{"compound": "wurtzite InSb", "space_group": "P63mc", "system": "started as wurtzite", "method": "r2SCAN+SOC", "bulk elastic modulus [GPa]": 43, "experimental value": "InSb (F-43m): bulk modulus = 48.31 GPa"}